Computed values

At the DFT (r2SCAN) level, CuCaAs [No. 129] shows a density of 5.10 g/cm³, a cohesive energy of 3.80 eV/atom and a states at Fermi level of 0.023 per eV per atom. At the DFT (r2SCAN) level, TlVO3·H2O [P21] shows a density of 5.02 g/cm³, an energy above competing phases of 33 meV/atom and a cohesive energy of 4.52 eV/atom. According to DFT (r2SCAN), MgBa₂Si₂ [No. 63] has a density of 3.94 g/cm³, an energy above competing phases of 28 meV/atom, a cohesive energy of 3.49 eV/atom and a states at Fermi level of 0.14 per eV per atom. According to DFT (r2SCAN), HfB2O5 [P21/c] has a density of 6.85 g/cm³, an energy above competing phases of -24 meV/atom and a cohesive energy of 7.16 eV/atom. According to DFT (r2SCAN), AlCdCl₄ [No. 2] has a density of 2.66 g/cm³, an energy above competing phases of -15 meV/atom and a cohesive energy of 3.19 eV/atom. At the DFT (PBE) level, CsCu4Se3 [P4/mmm] shows a density of 5.96 g/cm³, an energy above competing phases of 19 meV/atom, a cohesive energy of 3.20 eV/atom and a states at Fermi level of 0.48 per eV per atom. According to r2SCAN+rVV10, Sn₄Sr₃Se₇ [No. 44] has a density of 5.32 g/cm³, an energy above competing phases of 38 meV/atom and a cohesive energy of 4.02 eV/atom. At the DFT (r2SCAN) level, CuLaI₄ [No. 88] shows a density of 5.52 g/cm³, an energy above competing phases of 61 meV/atom and a cohesive energy of 3.33 eV/atom. According to DFT (r2SCAN), NbMnBa₂O₆ [No. 139] has a density of 6.41 g/cm³, an energy above competing phases of 3 meV/atom and a cohesive energy of 6.03 eV/atom. In experiments on TiP2 (phase not stated), the density is 4.272 g/cm³ (X-ray). According to DFT (r2SCAN), titanium diphosphide [No. 140] has a density of 4.03 g/cm³, an energy above competing phases of 37 meV/atom, a cohesive energy of 4.67 eV/atom and a states at Fermi level of 0.16 per eV per atom. At the DFT (r2SCAN) level, Hf4CS [R3m] shows a density of 11.87 g/cm³, an energy above competing phases of 29 meV/atom, a cohesive energy of 6.97 eV/atom and a states at Fermi level of 0.29 per eV per atom. According to DFT (r2SCAN), Zr₂TlBBr₂ [No. 164] has a density of 6.62 g/cm³, a cohesive energy of 4.79 eV/atom and a states at Fermi level of 0.373 per eV per atom. According to DFT (r2SCAN), Ga₇Fe₁₃Mn₅Ge₃ [No. 25] has a density of 7.88 g/cm³, an energy above competing phases of 43 meV/atom and a states at Fermi level of 0.49 per eV per atom. According to r2SCAN+rVV10, IrTaGe [No. 216] has a density of 13.93 g/cm³, an energy above competing phases of -156 meV/atom and a cohesive energy of 7.35 eV/atom. At the DFT (r2SCAN) level, NiMg₂La [No. 63] shows a density of 4.58 g/cm³, an energy above competing phases of -14 meV/atom, a cohesive energy of 3.21 eV/atom and a states at Fermi level of 0.61 per eV per atom. At the DFT (r2SCAN) level, magnesium cyanamide [No. 166] shows a density of 2.47 g/cm³ and an energy above competing phases of -317 meV/atom.